stibnite Sb$_2$S$_3$, O on the S site, on the 4c site with 3 Sb neighbours at a mean 2.63 Å by DFT-HSE06 (remark: this charge state isn't settled) → distance from the O atom to its nearest neighbour, S (charge +2) 1.67 Å, displacement of the O atom from the lattice site (charge +2) 1.39 Å, distance from the O atom to its nearest neighbour, Sb (charge 0) 2.01 Å, displacement of the O atom from the lattice site (charge 0) 0.61 Å, distance from the O atom to its nearest neighbour, Sb (charge -2) 1.98 Å, displacement of the O atom from the lattice site (charge -2) 0.45 Å